DFT results

We ran r2SCAN on Cl_{N} (site 2 of 2) in delta3-MoN (site fraction 1/16) and found that its substitutional energy is 3.73 eV.

We ran PBEsol on the (001) facet of In₂PtSr (Cmcm, no. 63) (film 15.7 angstroms in thickness) and found that its calculated electronic band gap is 0.00 eV.

When a sheet of MoSTe is calculated with LAK (remark: doubtful), the CBM depth below vacuum is 4.93 eV.

When Zr₃HfBa₄S₁₂ (P1̄, no. 2) is calculated with r2SCAN, the BaZrS₃–BaHfS₃ mixing energy (Pnma endmembers as reference) is -0.019 meV per atom.

We ran LDA+SOC on the (110) facet of cubic ZrN (film 9.8 angstroms in thickness) and found that its vacuum work function is 3.15 eV. In the lab, ZrN (Fm-3m) shows a work function of 3.9 eV.

When an ultrathin sheet of SnGe₂Si₃P₆ is calculated with PBEsol, the CBM depth below vacuum is 4.16 eV.

We ran PBE on the (101) facet of TaP₄ (P4/mmm, no. 123) (film 10.8 angstroms in thickness) and found that its vacuum work function is 4.67 eV.

We ran PBEsol on neutral Oᵢ in SnGeSi₂O₈ (Cmm2, no. 35) (24-atom supercell) and found that its calculated widest gap in the density of states around E_F is 2.666 eV and its calculated highest occupied to lowest unoccupied eigenvalue gap is 2.666 eV.

When an ultrathin sheet of GaS is calculated with r2SCAN+D3(BJ), the ionization energy is 6.55 eV.

When the (112̄0) facet of Mg₂Sb₃ (P3̄m1, no. 164) (film 4.8 angstroms in thickness) is calculated with PBE, the surface formation energy is 0.37 J m-2.

We ran PBEsol on the (112̄0) facet of delafossite InAgO₂ (film 6.6 angstroms in thickness) and found that its CBM depth below vacuum is 4.68 eV.

We ran PBEsol on BaCoNiAs2 (I-4m2) (remark: doubtful: it includes the strain energy of another functional's geometry) and found that its ΔH_f is -0.63 eV atom⁻¹.

We ran SevenNet-l3i5 (machine-learned potential) on TiHfSi₄ (Amm2, no. 38) and found that its compression modulus is 149 GPa.

We ran PBEsol on CsI₃ (Pnma, no. 62) and found that its ΔH_f is -1.08 eV atom⁻¹. Measurements on it find a formation enthalpy of -361 kJ/mol (orthorhombic).

We ran LAK on P_{Se} (site 3 of 3) in Zn₂SSe (P3m1, no. 156) (11.1% P doping) (remark: doubtful) and found that its calculated widest gap in the density of states around E_F is 2.332 eV.

When Nb₂Ta₂Y₄O₁₅N (P1, no. 1) is calculated with PBE0 (remark: doubtful), the calculated widest gap in the density of states around E_F is 3.109 eV.

When the (100) surface of Mo2CoS4 (C2/m) (11.3 Å film) is calculated with PBE, the electronic density of states near the Fermi level (within about 0.2 eV) is 0.614 states/eV per atom.

When the (0001) facet of trigonal Te (film 9.9 angstroms in thickness) is calculated with PBE+SOC (remark: doubtful: it includes the strain energy of another functional's geometry), the surface formation energy is 0.38 J m-2.

We ran r2SCAN on Mo₂HfWS₅Se₃ (Pm, no. 6) (remark: doubtful: it includes the strain energy of another functional's geometry) and found that its ΔH_f is -0.94 eV atom⁻¹.

When the (001) facet of B20 AlPt (film 7.4 angstroms in thickness) is calculated with r2SCAN, the electronic density of states near the Fermi level (within about 0.2 eV) is 0.297 states/eV per atom.

When the (100) facet of Zn₅S₂Se₂Te (I4̄m2, no. 119) (film 8.1 angstroms in thickness) is calculated with PBE, the surface formation energy is 0.29 J m-2.

We ran PET-OMAD-S (machine-learned potential) on TiSi (Cmmm, no. 65) and found that its volume is 14.1 Å³ per atom.

We ran r2SCAN on a (0001)-oriented slab of Al (thickness ≈ 12 Å, Co substituted for the outermost Al) (remark: doubtful) and found that its vacuum work function is 4.49 eV.

We ran LDA on L1₂-ordered Pd₃Ag (remark: doubtful) and found that its alloy formation energy referenced to the Fm3̄m phases of silver and palladium is -15.48 meV per atom.

When a neutral Ta vacancy (site 3 of 3) in Ta3NbO10 (Amm2) (28-atom cell) is calculated with PBEsol, the average outward breathing displacement of the defect's nearest neighbours is -0.192 Å and the maximum change in position of a host atom is 0.633 Å.

When an ultrathin sheet of SnGeSe₄ (P2/m, no. 10) (2 layers thick) is calculated with r2SCAN+D3(BJ), the calculated minimum vertical band gap is 0.556 eV.

When NbTaLi₂O₆ (C2, no. 5) is calculated with HSE06 (remark: doubtful: it includes the strain energy of another functional's geometry), the LiNbO₃–LiTaO₃ mixing energy (C2/m endmembers as reference) is 0.787 meV per atom.

We ran SevenNet-l3i5 (machine-learned potential) on the (111) facet of diamond-cubic Ge (H-terminated 16.4 Å slab) and found that its γ (relative to bulk and molecular H₂) is 0.347 J m-2.

When BiFe₄Ta₄Sb₃ (P4̄3m, no. 215) is calculated with r2SCAN, the TaFeSb–TaFeBi mixing energy (F4̄3m endmembers as reference) is 4.087 meV per atom.

When the (010) facet of PtHfGe₂ (Pmn2₁, no. 31) (film 11.5 angstroms in thickness) is calculated with LDA, the vacuum work function is 3.83 eV.

When the (110) facet of Zr₂CN (P4/mmm, no. 123) (film 7.0 angstroms in thickness) is calculated with PBE, the surface formation energy is 1.44 J m-2.

We ran PBEsol on the (100) facet of tetragonal HfO₂ (film 7.1 angstroms in thickness) and found that its CBM depth below vacuum is 2.11 eV. In the lab, HfO2 (phase not stated) shows an electron affinity of 2.5 eV.